Simulation summary

With r2SCAN+rVV10 with HSE06 band edges, we obtain for cubic ZnS(110) on top of Bi<sub>2</sub>GeO<sub>5</sub>(100), lattice match 2 a ΔE<sub>v</sub> (ZnS relative to Bi<sub>2</sub>GeO<sub>5</sub>) of 1.25 eV and a ΔE<sub>c</sub> (ZnS relative to Bi<sub>2</sub>GeO<sub>5</sub>) of 1.12 eV.